Task: estimate the r2SCAN-D4//ωB97X-D3(BJ) result for the gas-phase dissociative ionization e⁻ + NiF(iPr-amd) → NiF + iPr-amd⁺ (rearranged) + 2 e⁻ (iPr-amd: N,N'-diisopropylacetamidinato) (remark: not checked against measurements; an electronic state is unsure).
Answer: thermodynamic energy threshold E_thr at 0 K 9.81 eV

Task: estimate the RPBE on r2SCAN geometries result for dissolved Ti in RhAl in Pm-3m (rich limits set by the pure elements or spontaneous vacancies, ignoring other compounds) (remark: the same calculation in r2SCAN missed its lab check; this route is in doubt).
Answer: activation energy for Rh-vacancy-mediated diffusion at equilibrium under Rh-rich conditions, referenced to the most stable site 8.12 eV and equilibrium Ea for Rh-vacancy-assisted diffusion from the ground-state site, Al-rich 3.36 eV

Task: estimate the PBEsol on r2SCAN geometries result for vacancy-mediated Mo diffusion in IrO₂ in P4₂/mnm, No. 136 (substitutional on the Ir site, paired with V_Ir) (remark: not checked against measurements).
Answer: solute–vacancy binding enthalpy at 0 K (positive when the pair is bound) 1.60 eV

Q: What does r2SCAN give for Be replacing Al (Be_{Al}) in ordered In₀.₂₅Al₀.₇₅P in P4̄3m, No. 215 (alloy with ordered site occupancies)?
A: The Q_Bader(Be), q = 0 is 1.61 e and the Q_Bader(Be), q = -1 is 1.61 e.

Q: What does HISS give for the In-H pair (In_{Hf}–Hᵢ) in baddeleyite-type HfO₂ (spin magnetic moments of 1 and 0 μB in charge states -1 and -2, respectively, metastable in charge state -2) (remark: one charge is never the lowest (negative U); a lower electronic state was found; the pair isn't bound at some charges; such values missed their lab check)?
A: The Franck-Condon photoionization energy for electron release from charge -2 is 0.93 eV.

Q: What does r2SCAN + harmonic transition-state theory give for interstitial S (Sᵢ) diffusion in Ta in Im3̄m, No. 229 (remark: not checked against measurements)?
A: The common logarithm of the diffusion constant in m² s⁻¹ at 100 °C is -22.9, the common logarithm of the diffusion constant in m² s⁻¹ at 400 °C is -15.7, the common logarithm of the diffusion constant in m² s⁻¹ at 800 °C is -12.3, the diffusion Ea (local Arrhenius slope, 400 °C) is 1.20 eV and the log10 of the diffusion pre-exponential factor D0 (m²/s) at 400 °C is -6.7.

Q: What does r2SCAN ΔSCF on r2SCAN+rVV10 geometries give for a surface Ga atom (bonded to 3 N, and to O of the adsorbate; level with the adsorbate-free surface's top heavy atom) beside intact adsorbed W(CO)6 on bare GaN (101̄0) substrate (areal coverage of 1.01 per square nanometer) (remark: its lab check passed, but had no case like this; its calibration, in a metal, may not carry over; at best metastable, as a reacted form is lower)?
A: The Ga 2p3/2 binding energy (referenced to the vacuum level of the adsorbate-free surface, calibrated to one measured line) is 1121.99 eV.

Task: estimate the HISS result for near-interface N vacancy in SiO₂/GaN(11̄00) (3.3 Å inside the GaN layer from interface no. 1, 4-fold Ga coordination) (remark: one site in one model; the same calculation in HSE06 missed its lab check).
Answer: effective U for charge state +2 -0.05 eV, effective U for charge state +1 2.58 eV and effective U for charge state 0 -0.05 eV

Q: What does detailed balance with unit sticking on RPBE//rev-vdW-DF2 give for CH₃ surface species on a NiAl(100) slab with aluminum termination (remark: the same calculation in rev-vdW-DF2 missed its lab check on binding energies)?
A: The common logarithm of the desorption rate coefficient k_des in s⁻¹ at 200 °C is -7.9, the common logarithm of the desorption rate coefficient k_des in s⁻¹ at 300 °C is -3.9 and the common logarithm of the desorption rate coefficient k_des in s⁻¹ at 400 °C is -1.0.

Q: What does HSE06 (partly with r2SCAN force constants) + T-matrix and Boltzmann transport give for La replacing C (La_{C}) in 4H-SiC (4H polytype, hexagonal C site, charge state +3, La relaxed off-center, free-carrier scattering neglected, defect concentration 1×10²⁰ cm⁻³, RTA at 300 K) (remark: the same calculation in r2SCAN missed its lab check on dopants that give free carriers; the defect's scattering is probably a little low; from a small supercell, whose images affect the defect strongly)?
A: The upper cutoff frequency for 50% of the cumulative phonon thermal conductivity is 2.1 THz and the phonon mean free path at 50% cumulative thermal conductivity is 870 nm.

Q: What does r2SCAN+rVV10 with HSE06 band edges give for Cr replacing Mg (Cr_{Mg}) in ordered Mg₀.₅Zn₀.₅Se in P4̄m2, No. 115 (alloy with ordered site occupancies) (remark: this method missed its lab check)?
A: The minimum stable charge state is -1 e.

Task: estimate the r2SCAN+rVV10 result for a Br atom (bonded to Ti, and to Ti of the surface; one of 4 alike) of intact adsorbed TiBr4 on bare TiN(100) (coverage 0.86 per nm²).
Answer: bromine–titanium bond length 2.54 Å, interatomic distance of the Br-Ti bond (adsorbate to substrate) 2.66 Å and vertical distance above the highest heavy atom of the adsorbate-free surface 2.6 Å

Q: What does HSE06 give for the B-S pair (B_{Al}–S_{N}) in wurtzite AlN (charge 0, spin 1/2, about Cs symmetry, nucleus: Al with 4 N at 1.90 to 1.93 Å, 3.12 Å from the atom with the most spin, mean of 2 alike) (remark: this charge is never the stable one; the isotropic part lacks core polarization)?
A: The isotropic hyperfine parameter a for ²⁷Al is 25.9 MHz and the ²⁷Al anisotropic hyperfine constant b (A∥ = a + 2b) is 1.69 MHz.

Q: What does r2SCAN+rVV10 give for a freestanding Al₂O₃ thin film with (2̄01) surfaces and 6 cation layers derived from the bulk θ structure (C2/m) (Miller indices referred to a 11.8 × 2.9 × 5.6 Å cell, 2×1 surface cell, 4 H₂O adsorbed per 41 Å² cell on each surface) (remark: not checked against measurements; some molecules are loosely bound and turn easily; sensitive to the arrangement of H; the k-mesh can miss a band edge)?
A: The electron affinity from the bulk CBM, averaged over both surfaces is 1.39 eV.

Q: What does HSE06-D3(BJ)//r2SCAN+rVV10 give for the reaction P(SiH3)3(g) + Cl* → P(SiH3)2* + SiH3Cl(g) (exchange with a surface group; the two bonds swap partners) at a surface Ge atom on Cl-covered Ge(001)-2×1 (2.56 nm² cell) (remark: not checked against measurements; includes a rearrangement after desorption)?
A: The energy required to desorb the gaseous product is -0.05 eV.

Q: What does HSE06 on r2SCAN geometries give for a Zn atom (with a share of the trapped electrons; neighbours O at 2.00, 2.00 and 2.09 Å; nearest metal Zn at 2.43 Å; 2.25 Å from the defect) at interstitial H (charge -1; as a hydroxyl; nearest metals Zn at 2.2 Å, Zn at 2.4 Å, Zn at 2.4 Å, Zn at 2.4 Å and Zn at 2.8 Å) in Ga-Zn-O in the amorphous phase (Ga:Zn at. ratio 1:5) (remark: such values missed their lab check; a learned potential made the glass; it may ionize in a larger cell; metals trap two of the electrons, and in HSE06 such forms are almost never as stable as charge +1; includes a lasting rearrangement of the glass)?
A: The ⁶⁷Zn quadrupole coupling constant (C_Q) is 16.9 MHz and the electric-field-gradient (EFG) asymmetry η is 0.50.

Task: estimate the ωB97M-V/SMD//B3LYP-D4 with 12 explicit outer waters plus a DLPNO-CCSD(T) correction found without them result for the aqueous-phase ligand exchange between [NbO(OH)₃(H₂O)₂] and C₂H₄O₂ yielding [NbO(C₂H₃O₂)(OH)₂(H₂O)₂] + H₂O (ligand, in any protonation state: acetate) (remark: not checked against measurements, and ωB97M-V/SMD's mean absolute error on binding constants is 2.5 log units).
Answer: log K value for the reaction at 25 °C 3.1

Task: estimate the r2SCAN with half a core hole result for an O atom (neighbours In at 2.11 Å (which has 5 O), In at 2.14 Å (5 O), In at 2.20 Å (5 O); 3.22 Å from the defect) at an O vacancy (charge +2; the missing O was bonded to 3 In; nearest metals In at 2.3 Å, In at 2.5 Å, In at 3.0 Å, In at 3.6 Å and In at 3.7 Å) in In-Zn-O in the amorphous phase (In:Zn at. ratio 5:1) (remark: such values missed their lab check; a learned potential made the glass; includes a lasting rearrangement of the glass).
Answer: oxygen K-edge absorption threshold shift ΔE relative to the same atom in the absence of the defect -0.57 eV and O K-edge XAS spectral centroid relative to that of the same atom in the absence of the defect 0.33 eV

Q: What does HSE06 ΔSCF on r2SCAN+rVV10 geometries give for a Mo atom (bonded to 2 O and 2 Cl, and to O of the surface) of intact adsorbed MoO2Cl2 on bare wurtzite ZnO(10-10) (coverage 0.75 per nm²) (remark: its lab check passed, but had no case like this; partly dissociated, with a bond stretched by over 18%; its calibration, in a metal, may not carry over; at best metastable, as a reacted form is lower; less sure, as electrons probably drifted into a level that the hole pulls down; functionals disagree widely; less sure for a transition metal in a compound)?
A: The Mo 3d5/2 binding energy (referenced to the vacuum level of the adsorbate-free surface, calibrated to one measured line) is 238.51 eV.

Task: estimate the ωB97M-V//ωB97X-D3(BJ) result for the gas-phase ligand exchange Si(CH3)4 + SiH3N(CH3)2 → Si(CH3)3(N(CH3)2) + SiH3CH3 (remark: not checked against measurements).
Answer: heat of reaction ΔH at 298 K -7.4 kJ mol⁻¹, free enthalpy of reaction ΔrG at 100 °C and 1 bar -8.8 kJ mol⁻¹, free enthalpy of reaction ΔrG at 200 °C and 1 bar -8.8 kJ mol⁻¹, free enthalpy of reaction ΔrG at 300 °C and 1 bar -8.7 kJ mol⁻¹ and free enthalpy of reaction ΔrG at 400 °C and 1 bar -8.5 kJ mol⁻¹

Task: estimate the optB88-vdW//rev-vdW-DF2 result for the loss of one H atom from adsorbed (CH₃)₂NNH₂ to the Mo(110) surface, leaving CH₃N(CH₂)NH₂* and H*, at a N(CH₃)₂ precoverage of 4.5 per nm² (slab area 1.12 × 10⁻¹⁴ cm² per cell) (remark: the same calculation in rev-vdW-DF2 missed its lab check on clean surfaces' barriers; the layer rearranges into a higher form than its reference, and a lower one may exist; the barrier may be too high, as the path starts above the reactants' lowest state).
Answer: ETS − EIS, with the adsorbed reactant as initial state 0.99 eV

Task: estimate the ωB97X-D3(BJ) result for the SiBr₂(OH)₂ + H₂O → SiBr(OH)₃ + HBr protolysis transition state in the gas phase (S = 0 pathway).
Answer: interatomic distance R(Si-Br) of the cleaving bond 2.77 Å, Mayer bond order (MBO) of the Si–Br bond being broken 0.47, interatomic distance R(H-O) of the cleaving bond 1.05 Å, Mayer bond order (MBO) of the H–O bond being broken 0.70, incipient Si–O bond distance 1.79 Å and MBO(Si···O) for the bond being formed 0.82

Q: What does rev-vdW-DF2 give for the band of the twist of NH2 bonded to two Si (mixed with the Mo-N stretch of N bonded to Mo and Si; Si-N stretch of N bonded to Mo and Si; one mode per cell) at the reacting site after the step N-MoF5* + N2H4 → N-MoF4(NHNH2)* + HF (earlier: MoF6 binds at N-H and loses F as HF; one surface proton had also moved) on β-phase Si₃N₄ (0001) surface with areal densities of 6.0 NH₂/nm² and 6.0 NH/nm² (computational cell 1.5 nm² in area) (remark: such values missed their lab check in r2SCAN+rVV10; the product may have lower forms)?
A: The band position (harmonic approximation) is 1114 1/cm.

Q: What does HSE06 give for Al on Si's site next to Pt on Si's site in diamond cubic Si in Fd-3m (net spin 1 μB at charge 0 and 0 μB at charge -1) (remark: the spin is unsure; such energies were too low in their lab check)?
A: The Eem for electron capture at q = 0 (vertical, if radiative) is 0.34 eV, the Franck-Condon photoionization energy for electron release from charge -1 is 0.67 eV, the vertical emission energy for radiative hole capture at charge state -1 is 0.47 eV and the optical ionization energy (vertical) for hole detrapping from charge 0 is 0.80 eV.